ordered Sn0.5Si0.5N (Ima2, no. 46), under 10 GPa pressure by AM05 -> calculated smallest direct gap 1.379 eV
Ge2H12B2N2 (P21/c), at 4 GPa by evGW0@PBEsol -> calculated smallest direct gap 5.571 eV
Sr2AgO2I (R-3m), on the lattice of Sr2AgO2Br by HSE06 -> calculated smallest direct gap 4.155 eV, hole mass (harmonic mean over directions) 0.622 m_e, median energy of the optical transitions 8.510 eV
Sc2TlRbSe4 (P-6m2, no. 187), same cell size and shape as RbTlSc2S4 by HSE06 -> calculated smallest direct gap 2.512 eV, shear modulus (Hill average) 35.77 GPa, Young's modulus (Hill average) 92.22 GPa, elastic constant C11 107.8 GPa, elastic constant C12 49.57 GPa, elastic constant C13 53.14 GPa
YbRbSe2 (R-3m, no. 166), +1% biaxial strain in (0001), no Poisson relaxation by CAM-B3LYP (remark: 4f levels left out) -> calculated smallest direct gap 6.290 eV
YRbO2 (P63/mmc, no. 194), under 10 GPa pressure by HSE06 -> calculated smallest direct gap 5.550 eV
Sn2TiS3Se3 (R3, no. 146), +1% [11-20] uniaxial strain by r2SCAN+D3(BJ) -> calculated smallest direct gap 0.757 eV
Cd2Ga2O5 (R3m), on the lattice of Cd2In2O5 by HSE06 -> calculated smallest direct gap 1.259 eV
HfZr2S2Se4 (P3m1, no. 156), biaxially strained by -1.5% in the (0001) plane by HSE06 -> calculated smallest direct gap 1.643 eV, median energy of the optical transitions 4.128 eV
TiMg2O4 (Imma, no. 74), under 16 GPa pressure by HSE12 -> calculated smallest direct gap 5.775 eV
Ga5Al3Sb8 (Amm2) by DD-PBE0 -> calculated smallest direct gap 0.682 eV
Rb2SrF2I2 (I4/mmm), on the lattice of Rb2CaF2I2 by PBEsol -> calculated smallest direct gap 3.926 eV